First-principles data

glassy InGaZnO<sub>4</sub>, Ga atom (bonded to 6 O; 2.54 Å from the defect) at interstitial H (charge -1; as a hydroxyl; nearest metals Ga at 2.4 Å, Ga at 2.5 Å, Ga at 2.7 Å, In at 2.8 Å and Ga at 2.9 Å); HSE06 on r2SCAN geometries (remark: such values missed their lab check; a learned potential made the glass; it may ionize in a larger cell; metals trap two of the electrons, and in HSE06 such forms are almost never as stable as charge +1); C_Q(⁷¹Ga): -18.4 MHz